[DFT (PBEsol)] LaRu2Si2 (space group I4/mmm, #139), (100) face, thickness t = 4.2 Å: surface energy = 2.17 J/m2
[DFT (PBEsol)] CoNiSi2 (space group P2_1, #4): volume = 10.8 Å³/atom
[r2SCAN meta-GGA] InGaAl2N4 (space group Pmm2, #25), neutral v_Ga defect, supercell size: 32 atoms, reference: pure elements: formation energy = 7.26 eV
[r2SCAN meta-GGA] Pd2Si (space group P31m), neutral Si vacancy (site 2 of 2), 27-atom cell: density of states within about 0.4 eV of the Fermi level = 0.325 states/eV per atom
[PET-OMAD-S (machine-learned potential)] TiCrC2 (space group R-3m, #166): volume = 8.9 Å³/atom
[DFT (PBE)] ZrSiS (space group P4/nmm, #129), (100) face, thickness t = 8.9 Å: surface energy = 1.62 J/m2
[r2SCAN meta-GGA] SrCa4S5 (space group R-3m), (11-20) surface, 8.1 Å film (remark: doubtful: it includes the strain energy of another functional's geometry): surface energy = 0.99 J/m2
[DFT (PBE)] YCoGa5 (space group P4/mmm), Zr substituting for Y, 1 in 4: density of states within about 0.4 eV of the Fermi level = 0.350 states/eV per atom